Calculated properties

BiScSb2Se2Te4 [Pm, no. 6] was studied in rMS-RPBEl, where its calculated minimum direct band gap equals 0.819 eV.